formula	symmetry	system	theory	remark	result
InGeTe3	R-3, rhombohedral	interstitial hydrogen atom	DFT-HSE06	-	(1+/1−) CTL above the VBM 0.96 eV; (1+/1−) CTL below the CBM 0.19 eV
La2GaN3	C2/c	Ga vacancy	DFT-HSE06	further charges may be stable	(3+/3−) CTL above the VBM 1.25 eV; (3+/3−) CTL below the CBM 1.37 eV
Ga2Cu2Se3S	C2, monoclinic	magnesium substituting for gallium	DFT-HSE06	-	(0/1−) CTL above the VBM 0.05 eV; (0/1−) CTL below the CBM 1.49 eV
BaMo4O8(PO4)2	I-42m	F on O's site, site 8i at 0.14 0.14 0.22	r2SCAN with HSE06 band edges	further charges may be stable	(1+/0) CTL above the VBM 1.26 eV; (1+/0) CTL below the CBM 1.96 eV